DFT results

PbCdSnTe3 [P3m1], +3.6% biaxial strain in the (0001) plane, other dimensions held by HSEsol => calculated band gap 0.68 eV